{"formula": "TaNbMoMn", "sg": "P4mm", "case": "Fe substitutional on Mn (Fe_Mn), site fraction 1/8", "xc": "DFT-HSE06", "density of states within about 0.4 eV of the Fermi energy [states/eV per atom]": 0.539}
{"formula": "HfGeO₄ (hafnium germanate)", "sg": "C2/c", "case": "neutral O self-interstitial (Oᵢ), 24-atom cell, μ_i = μ_i(pure element)", "xc": "DFT-r2SCAN", "ΔE_f [eV]": 2.47}
{"formula": "HgInPSe", "sg": "R3m", "case": "(112̄0) surface, d_slab = 6.3 Å", "xc": "DFT-PBEsol", "E_vac − E_CBM [eV]": 4.33}
{"formula": "RbKSrCr₂O₈", "sg": "R3m", "xc": "DFT-HSE06", "theoretical band gap [eV]": 4.49}